Q: What does r2SCAN+rVV10 give for a surface Mo atom (bonded to 10 Mo, and to Ta of the adsorbate; 0.1 Å above the adsorbate-free surface's top heavy atom) beside reacted Ta(NMe2)5 (split into C8H24N4Ta (on Mo) and C2H6N (on Mo)) on bare Mo(110) (coverage 0.89 per nm²) (remark: other products may be lower)?
A: The shortest bond length Mo-Mo is 2.61 Å, the longest bond length Mo-Mo is 3.13 Å and the bond length Mo-Ta (to the adsorbate) is 2.87 Å.